Within PBEsol, K2Be2PAs [#187] is found to have an elastic Debye temperature θ_D of 428.5 K.

Within PBEsol, ordered Sn0.5Si0.5S2 [#82] is found to have an elastic stiffness constant C13 of 19.84 GPa, an elastic stiffness constant C33 of 34.32 GPa, an elastic stiffness constant C44 of 20.75 GPa, a Poisson's ratio (Voigt–Reuss–Hill average) of 0.238, a longitudinal sound velocity v_l (polycrystalline) of 3.362 km s⁻¹ and a v_t (polycrystal) of 1.971 km s⁻¹.

Within HSE06, tantalum monosulfide [#194] is found to have a cell volume per atom of 15.1 Å^3/atom.

Pt6CdAg3 [Pm] (+0.75% biaxial strain in the (010) plane) was studied in PBEsol (remark: without LO-TO splitting), where its highest optical phonon frequency at Γ equals 207 cm^-1.